DFT results

r2SCAN with the RPA's correction run on MgO2 (magnesium peroxide) (space group Pa-3, no. 205), neutral missing magnesium atom finished: magnesium vacancy energy E_vac with the random-phase approximation (RPA) correction = 9.17 eV